Calculated properties

Compound  Symmetry  Case  Functional  Remark  Result
NiWSe4  P2/c  uniaxial strain ∥ [100]: +1.5%  GGA-PBEsol  -  calculated VBM–CBM gap 0.0 eV
MnAl2HfO6  R3  -  HSE  not the ground state  calculated VBM–CBM gap 4.9 eV
MgLuAg2  P4/mmm  -  GGA-PBEsol  -  elastic stiffness coefficient c13 64.77 GPa; elastic stiffness coefficient c33 105.7 GPa; elastic stiffness coefficient c44 41.35 GPa; isotropic Poisson ratio (VRH) 0.322; polycrystalline longitudinal sound velocity 3.627 km/s; polycrystalline transverse sound velocity 1.857 km/s
BaCuPSe4  I-4  -  PBEsol+D3(BJ)  -  orientationally averaged effective hole mass (harmonic average) 0.575 m_0
Pt2Cu3Au3  Pm  Pm chemical order, 33% hetero-pairs  SevenNet-0 (machine-learned potential)  -  volume 15 A^3/atom
Nb5Mo4  P-3m1  -  HSE  -  DOS within ~0.2 eV of E_F 0.544 states/eV per atom
niobium tetratelluride (NbTe4)  P4/mcc  uniaxial strain ∥ [001]: +2.25%  r²SCAN  -  mean lateral strain ε_lat -0.392 %
Ni4AgCu  Amm2  -  HISS  -  calculated VBM–CBM gap 0.0 eV
CaSc2Te4  I422  -  HSE  -  theoretical density 4.417 g/cm^3; mean nearest-neighbour distance 2.898 Å; lattice parameter a 8.134 Å; c lattice constant 7.278 Å; average Sc-site bond length (4 nearest neighbors) 2.800 Å
Hf2C3  Cmcm  at the lattice parameters of Hf2B3  r²SCAN  -  DOS within ~0.2 eV of E_F 0.252 states/eV per atom
Sr4Hf3O10  I4/mmm  under biaxial strain of +0.5% in the (110) plane  HSE  -  calculated VBM–CBM gap 5.2 eV
CS2  P42/mnm  -  vdW-DF2  doubtful  electron effective mass 1.34 m_0